SCAN+rVV10 run on rocksalt SnSe (Fm-3m), Nb-for-Sn substitution, 6.25% Nb-doped finished: theoretical gap between filled and empty levels = 0.000 eV
HSE06 run on Rb4OBr2 (I4/mmm), (100) surface, 10.8 Å film finished: electron affinity = 1.29 eV